First-principles data

* InGaZnO$_{4}$ (amorphous, quench rate = 3 K/ps), O atom (bonded to 1 In, 1 Ga and 2 Zn at 1.98 to 2.22 Å), no defects, quench #7: r2SCAN (remark: such values missed their lab check; a learned potential made the glass) NQCC C_Q for ¹⁷O 2.35 MHz, asymmetry parameter η of the electric field gradient tensor 0.10
* amorphous In-Ga-Zn oxide (In:Ga:Zn = 1:1:2), O atom (bonded to 1 In and 3 Zn at 1.95 to 2.12 Å), defect-free, quenched sample 3: r2SCAN (remark: such values missed their lab check; a learned potential made the glass) NQCC C_Q for ¹⁷O 1.17 MHz, asymmetry parameter η of the electric field gradient tensor 0.64
* a-In–Ga–Zn–O with cation ratio In:Ga:Zn = 1:2:1, O atom (bonded to 2 Ga and 1 Zn; 3.02 Å from the defect) at an O vacancy (charge 0; the missing O was bonded to 1 In, 2 Ga and 1 Zn; nearest metals In at 1.4 Å, Ga at 1.8 Å, Zn at 2.5 Å, Ga at 2.5 Å and Ga at 3.5 Å): r2SCAN (remark: such values missed their lab check; a learned potential made the glass) NQCC C_Q for ¹⁷O 4.52 MHz, asymmetry parameter η of the electric field gradient tensor 0.69
* a-In–Ga–Zn–O with cation ratio In:Ga:Zn = 1:3:2, O atom (bonded to 2 Ga and 1 Zn; 2.61 Å from the defect) at interstitial H (charge -1; as a hydroxyl; nearest metals Zn at 2.6 Å, In at 2.6 Å, In at 2.7 Å, Ga at 3.0 Å and Ga at 3.1 Å): HSE06 on r2SCAN geometries (remark: such values missed their lab check; a learned potential made the glass; metals trap two of the electrons, and in HSE06 such forms are almost never as stable as charge +1) NQCC C_Q for ¹⁷O 5.47 MHz
* a-In–Ga–Zn–O with cation ratio In:Ga:Zn = 2:2:1, O atom (bonded to 3 Ga; 3.39 Å from the defect) at interstitial H (charge -1; as a hydroxyl; nearest metals Ga at 2.4 Å, In at 2.6 Å, In at 2.7 Å, In at 3.2 Å and In at 3.2 Å): HSE06 on r2SCAN geometries (remark: such values missed their lab check; a learned potential made the glass; metals trap two of the electrons, and in HSE06 such forms are almost never as stable as charge +1; includes a lasting rearrangement of the glass) NQCC C_Q for ¹⁷O 6.08 MHz
* amorphous In-Ga-Zn oxide (In:Ga:Zn = 4:1:1), O atom (bonded to 3 In; 3.46 Å from the defect) at an O vacancy (charge +2; the missing O was bonded to 3 In and 1 Zn; nearest metals In at 2.4 Å, In at 2.4 Å, In at 2.5 Å, Zn at 2.5 Å and Zn at 3.2 Å): LAK on r2SCAN geometries (remark: such values missed their lab check; a learned potential made the glass) NQCC C_Q for ¹⁷O 6.11 MHz
* amorphous In-Ga-Zn oxide (In:Ga:Zn = 1:4:1), O atom (bonded to 2 Ga and 1 Zn at 1.84 to 1.97 Å), defect-free, quenched sample 1: HSE06 on r2SCAN geometries (remark: such values missed their lab check; a learned potential made the glass) NQCC C_Q for ¹⁷O 4.68 MHz
* amorphous In-Ga-Zn oxide (In:Ga:Zn = 2:1:2), O atom (bonded to 3 In and 1 Zn; 2.85 Å from the defect) at an O vacancy holding one H (charge +1; as H on metal; the missing O was bonded to 2 In, 1 Ga and 1 Zn; nearest metals Zn at 1.9 Å, In at 2.2 Å, Ga at 2.4 Å, In at 2.6 Å and Zn at 3.1 Å): HSE06 on r2SCAN geometries (remark: such values missed their lab check; a learned potential made the glass) NQCC C_Q for ¹⁷O 3.13 MHz
* amorphous In-Ga-Zn oxide (In:Ga:Zn = 10:1:1), O atom (bonded to 3 In and 1 Zn at 1.93 to 2.21 Å), defect-free, quenched sample 2: r2SCAN with semicore states (remark: such values missed their lab check; a learned potential made the glass) NQCC C_Q for ¹⁷O -2.07 MHz
* amorphous ternary oxide containing indium and gallium in a mole ratio of 1 to 1, O atom (bonded to 2 In and 1 Ga at 1.80 to 2.22 Å), no defects, quench #1: LAK on r2SCAN geometries (remark: such values missed their lab check; a learned potential made the glass) NQCC C_Q for ¹⁷O 3.68 MHz
* amorphous ternary oxide containing gallium and zinc in a mole ratio of 1 to 2, O atom (bonded to 1 Ga and 2 Zn; 2.97 Å from the defect) at an O vacancy holding two H (charge 0; as two H on metals; the missing O was bonded to 1 Ga and 3 Zn; nearest metals Zn at 1.6 Å, Ga at 1.9 Å, Zn at 1.9 Å, Zn at 3.0 Å and Zn at 3.2 Å): HSE06 on r2SCAN geometries (remark: such values missed their lab check; a learned potential made the glass; the sign means little, as η is near 1) NQCC C_Q for ¹⁷O 4.95 MHz
* amorphous In-Ga-Zn oxide (In:Ga:Zn = 3:1:1), O atom (bonded to 3 In; 2.66 Å from the defect) at an O vacancy holding one H (charge -1; as H on metal; the missing O was bonded to 3 In; nearest metals In at 1.8 Å, In at 2.0 Å, In at 2.5 Å, Zn at 2.6 Å and In at 3.6 Å): LAK on r2SCAN geometries (remark: such values missed their lab check; a learned potential made the glass; metals trap two of the electrons, and in HSE06 such forms are almost never as stable as charge +1) NQCC C_Q for ¹⁷O 4.71 MHz